Simulation summary

Formula & Symmetry & Case & Theory & Remark & Result \\
\hline
Ag3GeS4 & Pmn21 & - & HSE06 & - & electronic density of states near the Fermi level (within about 0.4 eV) 0.514 states/eV per atom \\
MgZn3Se3Te & P3m1 & Bi substituting for Te, 1 in 4 & PET-OMat-S (machine-learned potential) & - & energy of substitution 1.9 eV \\
TiVGe & P4/nmm & - & MACE-MPA-0 (machine-learned potential) & without LO-TO splitting & top zone-centre optical mode 278 cm-1 \\
NiMnYGe₂ & I4̄m2 & (100) slab, d_slab = 8.0 Å & r2SCAN & - & electronic density of states near the Fermi level (within about 0.2 eV) 0.504 states/eV per atom; spin polarization near the Fermi level 36.81 %; max. atomic spin moment ms 4.015 μB \\
MgZr5Zn4 & P4/mmm & (101) surface, 9.7 Å film & r2SCAN & - & electronic density of states near the Fermi level (within about 0.2 eV) 0.930 states/eV per atom \\
NiPt₂Co & R3̄m & - & PBEsol+DMFT & - & largest long-lived d-shell local moment in the paramagnetic state 1.658 μB; max. d-shell μ_inst 1.921 μB; quasiparticle mass renormalisation 3.963 \\
Sc₆GeTe₅ & C2/m & - & PBEsol & - & electronic density of states near the Fermi level (within about 0.4 eV) 0.556 states/eV per atom; Hill-averaged shear modulus GH 37.18 GPa; Young's modulus (Voigt–Reuss–Hill average) 94.55 GPa; highest Γ-point phonon frequency of the simulation cell 258.7 cm-1; νH 0.271; isotropic aggregate VP 4.564 km s⁻¹ \\
ZrTiAg8 & C2/m & - & r2SCAN & - & K0 110 GPa \\